DFT results

We ran r²SCAN on an In atom (bonded to 5 O; 3.75 Å from the defect) at an O vacancy holding one H (charge +1; as H on metal; the missing O was bonded to 4 In; nearest metals In at 2.0 Å, In at 2.1 Å, In at 2.2 Å, In at 2.9 Å and In at 3.5 Å) in In2O3 with an amorphous structure (remark: not checked against measurements; a learned potential made the glass; without the cell's charged background, about 0.2 eV higher per unit of positive charge; with the core hole its sign may differ) and found that its ΔEB(In 1s, initial state) with respect to the pristine-film In average is -0.18 eV and its initial-state indium 1s core-electron binding energy minus that of the same atom without the defect is 0.03 eV.

We ran r²SCAN on an In atom (bonded to 5 O; 3.79 Å from the defect) at an O vacancy with one H 3.1 Å away (charge -1; as H on metal; the missing O was bonded to 4 In; the metals nearest to the vacant site are In at 1.7 Å, In at 1.9 Å, In at 2.2 Å, In at 3.1 Å and In at 3.7 Å) in a-In–Ga–Zn–O with cation ratio In:Ga:Zn = 10:1:1 (remark: not checked against measurements; a learned potential made the glass; it may ionize in a larger cell; metals trap two of the electrons, and in HSE06 such forms are almost never as stable as charge +1; without the cell's charged background, about 0.2 eV higher per unit of positive charge; with the core hole its sign may differ) and found that its ΔEB(In 1s, initial state) with respect to the pristine-film In average is 0.39 eV and its initial-state indium 1s core-electron binding energy minus that of the same atom without the defect is -0.19 eV.

We ran r²SCAN on an In atom (bonded to 6 O; 3.55 Å from the defect) at an O vacancy (charge +2; the missing O was bonded to 2 In and 1 Ga; nearest metals Ga at 1.8 Å, In at 2.0 Å, In at 2.5 Å, In at 3.4 Å and Zn at 3.5 Å) in a-In–Ga–Zn–O with cation ratio In:Ga:Zn = 3:1:1 (remark: not checked against measurements; a learned potential made the glass; includes a lasting rearrangement of the glass; without the cell's charged background, about 0.2 eV higher per unit of positive charge; with the core hole its sign may differ) and found that its ΔEB(In 1s, initial state) with respect to the pristine-film In average is 0.06 eV and its initial-state indium 1s core-electron binding energy minus that of the same atom without the defect is 0.39 eV.

When an In atom (bonded to 5 O; 3.41 Å from the defect) at an O vacancy with one H 4.1 Å away (charge +1; as H on metal; the missing O was bonded to 2 Ga and 1 Zn; the metals nearest to the vacant site are Zn at 2.0 Å, Ga at 2.5 Å, Ga at 3.3 Å, In at 3.6 Å and In at 3.7 Å) in low-density a-InGaZnO4 (ρ = 4.75 g/cm³) is calculated with r²SCAN (remark: not checked against measurements; a learned potential made the glass; includes a lasting rearrangement of the glass; without the cell's charged background, about 0.2 eV higher per unit of positive charge; with the core hole its sign may differ), the ΔEB(In 1s, initial state) with respect to the pristine-film In average is -0.29 eV and the initial-state indium 1s core-electron binding energy minus that of the same atom without the defect is -0.20 eV.

When an In atom (bonded to 6 O; 2.79 Å from the defect) at interstitial H (charge +1; as a hydroxyl; nearest metals Ga at 2.7 Å, Ga at 2.7 Å, In at 2.8 Å, In at 2.8 Å and In at 3.0 Å) in a-In–Ga–Zn–O with cation ratio In:Ga:Zn = 4:1:1 is calculated with r²SCAN (remark: not checked against measurements; a learned potential made the glass; without the cell's charged background, about 0.2 eV higher per unit of positive charge; with the core hole its sign may differ), the ΔEB(In 1s, initial state) with respect to the pristine-film In average is 0.23 eV and the initial-state indium 1s core-electron binding energy minus that of the same atom without the defect is 0.28 eV.

We ran r²SCAN on an In atom (with a share of the trapped electrons; neighbours O at 2.15, 2.15, 2.19 and 2.59 Å; nearest metal In at 2.78 Å; 3.63 Å from the defect) at interstitial H (charge -1; as a hydroxyl; nearest metals Zn at 2.4 Å, In at 2.5 Å, Zn at 2.8 Å, Zn at 2.8 Å and Zn at 2.9 Å) in a-In-Zn-O (cation ratio In:Zn = 2:1) (remark: not checked against measurements; a learned potential made the glass; it may ionize in a larger cell; metals trap two of the electrons, and in HSE06 such forms are almost never as stable as charge +1; includes a lasting rearrangement of the glass; without the cell's charged background, about 0.2 eV higher per unit of positive charge; with the core hole its sign may differ) and found that its ΔEB(In 1s, initial state) with respect to the pristine-film In average is 0.41 eV and its initial-state indium 1s core-electron binding energy minus that of the same atom without the defect is 0.36 eV.

We ran r²SCAN on an In atom (bonded to 6 O; 2.71 Å from the defect) at interstitial H (charge +1; as a hydroxyl; nearest metals Ga at 2.4 Å, In at 2.6 Å, In at 2.7 Å, In at 2.9 Å and Ga at 3.1 Å) in amorphous In-Ga oxide (In:Ga = 1:2) (remark: not checked against measurements; a learned potential made the glass; without the cell's charged background, about 0.2 eV higher per unit of positive charge; with the core hole its sign may differ) and found that its ΔEB(In 1s, initial state) with respect to the pristine-film In average is 0.21 eV and its initial-state indium 1s core-electron binding energy minus that of the same atom without the defect is -0.06 eV.

We ran r²SCAN on an In atom (bonded to 5 O; 2.75 Å from the defect) at interstitial H (charge +1; as a hydroxyl; nearest metals Ga at 2.4 Å, In at 2.6 Å, In at 2.7 Å, In at 2.8 Å and In at 3.1 Å) in amorphous In-Ga oxide (In:Ga = 3:1) (remark: not checked against measurements; a learned potential made the glass; without the cell's charged background, about 0.2 eV higher per unit of positive charge; with the core hole its sign may differ) and found that its ΔEB(In 1s, initial state) with respect to the pristine-film In average is -0.24 eV and its initial-state indium 1s core-electron binding energy minus that of the same atom without the defect is 0.15 eV.